DFT results

Task: estimate the r2SCAN meta-GGA result for Sr₇CaRh₂O₁₂ in R32.
Answer: Sr-projected mean phonon frequency 142 cm⁻¹, Ca-projected mean phonon frequency 245 cm⁻¹, Rh-projected mean phonon frequency 251 cm⁻¹ and O-projected mean phonon frequency 367 cm⁻¹

Task: estimate the r2SCAN meta-GGA result for LuCu₂O₄ in C2/c (300 K).
Answer: lattice thermal conductivity κL 14 W/mK, phonon thermal conductivity of the isotopically pure crystal 14 W/mK, lattice thermal conductivity κL for 100 nm grains 7.1 W/mK, lattice thermal diffusivity 4.6 mm²/s, volumetric specific heat at constant volume 3.06 MJ/(m³ K) and heat-capacity-weighted anharmonic phonon linewidth as a percentage of frequency 0.97

Q: What does r2SCAN+U give for Co₂GeO₄ in R3̄m (300 K)?
A: The cutoff frequency for 50% of the phonon heat transport in 100 nm grains is 116 cm⁻¹ and the cutoff frequency for 90% of the phonon heat transport in 100 nm grains is 234 cm⁻¹.

Q: What does r2SCAN meta-GGA give for Ca₄TbO(BO₃)₃ in Cm (300 K)?
A: The cutoff frequency for 50% of the phonon heat transport in 100 nm grains is 88 cm⁻¹ and the cutoff frequency for 90% of the phonon heat transport in 100 nm grains is 331 cm⁻¹.